Th3P4-type Th3Sb4, Ge dopant on a Sb site (GeSb), site fraction 1/16
functional: HSE06
remark: doubtful: it includes the strain energy of another functional's geometry
substitution energy: 1.05 eV

monoclinic Ga3Al2N2As3 (space group Cm), Hg dopant on an Al site (HgAl) (next to 2 N), site fraction 1/8
functional: r2SCAN
remark: doubtful: it includes the strain energy of another functional's geometry
substitution energy: 2.45 eV